| crystal | space group | system | functional | longest distance from Rh to its first shell of neighbours [Å] | change in volume [%] |
|---|---|---|---|---|---|
| MgRh6Pt | C2/m | at 7.5 GPa | r2SCAN | 2.730 | -2.908 |